Within mBEEF, W2MoGeC4 [P3m1] (-0.5% biaxial strain in the (11-20) plane) is found to have an electronic density of states near the Fermi level (within about 0.2 eV) of 0.503 states/eV per atom.
MnCo<sub>4</sub>InGa<sub>2</sub> [Pmmm] was studied in r2SCAN (remark: doubtful), where its electronic density of states near the Fermi level (within about 0.2 eV) equals 0.406 states/eV per atom, its degree of spin polarisation around E<sub>F</sub> equals 46.67 % and its highest spin magnetic moment among all atomic sites equals 3.425 μ_B.
HfSeTe [C2/m] was studied in N12, where its electronic density of states near the Fermi level (within about 0.2 eV) equals 0.132 states/eV per atom.
Ag<sub>2</sub>CuIn [Pmmm] was studied in LDA, where its electronic density of states near the Fermi level (within about 0.2 eV) equals 0.287 states/eV per atom and its Fermi velocity averaged over the Fermi surface equals 11.55 10⁵ m/s.
Fe<sub>9</sub>Ge [C2/m] (under an applied pressure of 5 GPa) was studied in PBEsol, where its electronic density of states near the Fermi level (within about 0.2 eV) equals 0.939 states/eV per atom, its degree of spin polarisation around E<sub>F</sub> equals 2.10 % and its highest spin magnetic moment among all atomic sites equals 2.294 μ_B.
Within HSE06, Zn<sub>2</sub>GaAl [C2/m] (under an applied pressure of 12 GPa) is found to have an electronic density of states near the Fermi level (within about 0.2 eV) of 0.257 states/eV per atom and a Fermi velocity averaged over the Fermi surface of 15.23 10⁵ m/s.
Within PBEsol, CaPdIn<sub>5</sub> [P4/mmm] is found to have an electronic density of states near the Fermi level (within about 0.2 eV) of 0.365 states/eV per atom, a Hill shear modulus of 27.45 GPa, a Young's modulus (Voigt–Reuss–Hill average) of 71.29 GPa, a C11 of 106.5 GPa, a C12 of 30.61 GPa and a C13 of 39.99 GPa.
Within WC, Au<sub>2</sub>ZnSnS<sub>3</sub>Te [Cm] is found to have an electronic density of states near the Fermi level (within about 0.2 eV) of 0.204 states/eV per atom.